DFT results

| formula | system | theory | remark | result |
|---|---|---|---|---|
| amorphous In-Ga-Zn oxide (In:Ga:Zn = 4:2:3) | Zn atom (bonded to 5 O; to 4 O without the defect; 3.36 Å from the defect) at an O vacancy holding one H (charge +1; as H on metal; the missing O was bonded to 1 In, 1 Ga and 2 Zn; nearest metals Zn at 1.8 Å, Zn at 2.1 Å, In at 2.5 Å, Ga at 2.9 Å and Zn at 3.4 Å) | r²SCAN | such values missed their lab check; a learned potential made the glass | C_Q (e²qQ/h) of ⁶⁷Zn 43.3 MHz; EFG tensor asymmetry 0.51 |
| amorphous oxide of In and Zn in the atomic ratio 1:3 | Zn atom (bonded to 4 O; 2.43 Å from the defect) at an O vacancy holding two H (charge +2; as one H on metal and a hydroxyl; the missing O was bonded to 3 In and 1 Zn; nearest metals Zn at 2.1 Å, In at 2.1 Å, In at 2.2 Å, In at 2.7 Å and Zn at 2.8 Å) | HSE06 on r2SCAN geometries | such values missed their lab check; a learned potential made the glass | C_Q (e²qQ/h) of ⁶⁷Zn 31.7 MHz |
| amorphous phase of In-Ga-Zn-O with 2:1:3 cation stoichiometry | Zn atom (bonded to 4 O; 3.38 Å from the defect) at an O vacancy (charge +2; the missing O was bonded to 2 In, 1 Ga and 1 Zn; nearest metals In at 2.4 Å, In at 2.5 Å, Zn at 2.6 Å, Ga at 2.8 Å and Zn at 2.9 Å) | r²SCAN | such values missed their lab check; a learned potential made the glass | C_Q (e²qQ/h) of ⁶⁷Zn 21.2 MHz; EFG tensor asymmetry 0.65 |
| amorphous phase of In-Ga-Zn-O with 3:1:2 cation stoichiometry | Zn atom (bonded to 4 O; 3.79 Å from the defect) at an O vacancy holding one H (charge +1; as H on metal; the missing O was bonded to 2 In, 1 Ga and 1 Zn; nearest metals Zn at 1.8 Å, In at 2.0 Å, In at 2.1 Å, Ga at 2.8 Å and Ga at 3.5 Å) | LAK on r2SCAN geometries | such values missed their lab check; a learned potential made the glass | C_Q (e²qQ/h) of ⁶⁷Zn -18.8 MHz |
| amorphous phase of In-Ga-Zn-O with 5:1:3 cation stoichiometry | Zn atom (bonded to 4 O at 1.86 to 2.10 Å), no defects, quench #4 | HSE06 on r2SCAN geometries | such values missed their lab check; a learned potential made the glass | C_Q (e²qQ/h) of ⁶⁷Zn -29.5 MHz |
| low-density a-InGaZnO₄ model with ρ = 4.75 g·cm⁻³ | Zn atom (bonded to 4 O; 3.79 Å from the defect) at an O vacancy holding one H (charge -1; as H on metal; the missing O was bonded to 2 In and 1 Ga; nearest metals Ga at 1.9 Å, In at 2.0 Å, In at 2.2 Å, Zn at 3.3 Å and Zn at 3.4 Å) | HSE06 on r2SCAN geometries | such values missed their lab check; a learned potential made the glass; the structure isn't a minimum in HSE06; metals trap two of the electrons, and in HSE06 such forms are almost never as stable as charge +1 | C_Q (e²qQ/h) of ⁶⁷Zn -28.6 MHz |
| amorphous oxide of Ga and Zn in the atomic ratio 1:5 | Zn atom (neighbours O at 1.88, 1.99 and 2.03 Å; H at 1.63 Å; nearest metal Zn at 2.65 Å; 1.63 Å from the defect) at an O vacancy holding one H (charge +1; as H on metal; the missing O was bonded to 4 Zn; nearest metals Zn at 1.7 Å, Zn at 2.1 Å, Zn at 2.7 Å, Zn at 2.7 Å and Ga at 3.2 Å) | HSE06 on r2SCAN geometries | such values missed their lab check; a learned potential made the glass | C_Q (e²qQ/h) of ⁶⁷Zn -18.2 MHz; EFG tensor asymmetry 0.12 |
| amorphous In-Ga-Zn oxide (In:Ga:Zn = 3:1:1) | Zn atom (bonded to 4 O at 1.92 to 2.11 Å), defect-free, quenched sample 3 | HSE06 on r2SCAN geometries | such values missed their lab check; a learned potential made the glass | C_Q (e²qQ/h) of ⁶⁷Zn -31.5 MHz |
| amorphous phase of In-Ga-Zn-O with 5:1:6 cation stoichiometry | Zn atom (bonded to 4 O at 1.93 to 2.01 Å) (the higher in coupling of 2 such), no defects, quench #1 | LAK on r2SCAN geometries | such values missed their lab check; a learned potential made the glass | C_Q (e²qQ/h) of ⁶⁷Zn 27.4 MHz |
| amorphous phase of In-Ga-Zn-O with 1:2:1 cation stoichiometry | Zn atom (bonded to 4 O at 1.88 to 2.17 Å), no defects, quench #1 | HSE06 on r2SCAN geometries | such values missed their lab check; a learned potential made the glass | C_Q (e²qQ/h) of ⁶⁷Zn 25.3 MHz |
| amorphous oxide of In and Zn in the atomic ratio 1:2 | Zn atom (bonded to 4 O; 3.13 Å from the defect) at an O vacancy (charge +2; the missing O was bonded to 4 In; nearest metals In at 2.1 Å, In at 2.2 Å, In at 2.4 Å, In at 2.8 Å and Zn at 3.0 Å) | HSE06 on r2SCAN geometries | such values missed their lab check; a learned potential made the glass; includes a lasting rearrangement of the glass; the sign means little, as η is near 1 | C_Q (e²qQ/h) of ⁶⁷Zn -12.8 MHz |
| amorphous phase of In-Ga-Zn-O with 1:1:2 cation stoichiometry | Zn atom (bonded to 4 O; 3.98 Å from the defect) at an O vacancy holding one H (charge +1; as H on metal; the missing O was bonded to 1 In, 1 Ga and 2 Zn; nearest metals Zn at 2.0 Å, Zn at 2.0 Å, In at 2.2 Å, Ga at 2.5 Å and Zn at 3.4 Å) | HSE06 on r2SCAN geometries | such values missed their lab check; a learned potential made the glass | C_Q (e²qQ/h) of ⁶⁷Zn 24.7 MHz |
| amorphous phase of In-Ga-Zn-O with 1:1:4 cation stoichiometry | Zn atom (bonded to 4 O at 1.90 to 2.01 Å), no defects, quench #4 | LAK on r2SCAN geometries | such values missed their lab check; a learned potential made the glass | C_Q (e²qQ/h) of ⁶⁷Zn -20.2 MHz |
| amorphous In-Zn oxide (In:Zn = 1:1) | Zn atom (bonded to 4 O; to 5 O without the defect; 2.64 Å from the defect) at an O vacancy (charge 0; the missing O was bonded to 1 In and 3 Zn; nearest metals In at 1.7 Å, Zn at 1.7 Å, Zn at 1.7 Å, Zn at 2.6 Å and Zn at 3.3 Å) | HSE06 on r2SCAN geometries | such values missed their lab check; a learned potential made the glass | C_Q (e²qQ/h) of ⁶⁷Zn 22.3 MHz |
| amorphous Ga-Zn oxide (Ga:Zn = 1:2) | Zn atom (bonded to 4 O at 1.89 to 2.14 Å), defect-free, quenched sample 1 | r²SCAN | such values missed their lab check; a learned potential made the glass | C_Q (e²qQ/h) of ⁶⁷Zn 25.8 MHz; EFG tensor asymmetry 0.80 |
| amorphous In-Ga-Zn oxide (In:Ga:Zn = 4:1:1) | Zn atom (bonded to 5 O at 1.92 to 2.16 Å), defect-free, quenched sample 2 | HSE06 on r2SCAN geometries | such values missed their lab check; a learned potential made the glass | C_Q (e²qQ/h) of ⁶⁷Zn -19.8 MHz |
| amorphous oxide of Ga and Zn in the atomic ratio 1:1 | Zn atom (bonded to 4 O; 3.71 Å from the defect) at an O vacancy holding one H (charge +1; as H on metal; the missing O was bonded to 2 Ga and 1 Zn; nearest metals Zn at 1.9 Å, Ga at 2.1 Å, Ga at 2.2 Å, Ga at 3.2 Å and Zn at 3.2 Å) | HSE06 on r2SCAN geometries | such values missed their lab check; a learned potential made the glass | C_Q (e²qQ/h) of ⁶⁷Zn 21.7 MHz |
| amorphous phase of In-Ga-Zn-O with 1:3:6 cation stoichiometry | Zn atom (bonded to 4 O; 3.89 Å from the defect) at an O vacancy (charge +2; the missing O was bonded to 1 In, 1 Ga and 1 Zn; nearest metals Ga at 2.3 Å, Zn at 2.4 Å, In at 2.5 Å, Ga at 2.7 Å and Zn at 3.2 Å) | HSE06 on r2SCAN geometries | such values missed their lab check; a learned potential made the glass | C_Q (e²qQ/h) of ⁶⁷Zn 13.3 MHz |
| amorphous oxide of In and Zn in the atomic ratio 1:5 | Zn atom (bonded to 4 O; 3.86 Å from the defect) at interstitial H (charge -1; as H on metal; nearest metals Zn at 1.7 Å, Zn at 1.9 Å, Zn at 2.3 Å, Zn at 2.6 Å and Zn at 3.1 Å) | LAK on r2SCAN geometries | such values missed their lab check; a learned potential made the glass; usually not the lowest form at this charge | C_Q (e²qQ/h) of ⁶⁷Zn 29.7 MHz |
| amorphous phase of In-Ga-Zn-O with 1:3:2 cation stoichiometry | Zn atom (bonded to 4 O; 3.23 Å from the defect) at an O vacancy holding one H (charge -1; as H on metal; the missing O was bonded to 2 In and 1 Ga; nearest metals Ga at 1.8 Å, In at 1.8 Å, In at 2.0 Å, Ga at 3.2 Å and Ga at 3.2 Å) | HSE06 on r2SCAN geometries | such values missed their lab check; a learned potential made the glass; it may ionize in a larger cell; metals trap two of the electrons, and in HSE06 such forms are almost never as stable as charge +1 | C_Q (e²qQ/h) of ⁶⁷Zn 24.0 MHz |
| amorphous phase of In-Ga-Zn-O with 2:1:2 cation stoichiometry | Zn atom (bonded to 4 O; 3.46 Å from the defect) at interstitial H (charge -1; as H on metal; nearest metals Zn at 1.6 Å, Ga at 1.8 Å, In at 3.0 Å, Zn at 3.5 Å and In at 3.5 Å) | HSE06 on r2SCAN geometries | such values missed their lab check; a learned potential made the glass; usually not the lowest form at this charge; includes a lasting rearrangement of the glass | C_Q (e²qQ/h) of ⁶⁷Zn 32.8 MHz |
| amorphous oxide of Ga and Zn in the atomic ratio 5:1 | Zn atom (bonded to 4 O; 3.47 Å from the defect) at interstitial H (charge -1; as a hydroxyl; nearest metals Ga at 2.4 Å, Ga at 2.4 Å, Zn at 2.9 Å, Ga at 2.9 Å and Ga at 3.3 Å) | HSE06 on r2SCAN geometries | such values missed their lab check; a learned potential made the glass; metals trap two of the electrons, and in HSE06 such forms are almost never as stable as charge +1 | C_Q (e²qQ/h) of ⁶⁷Zn 23.9 MHz |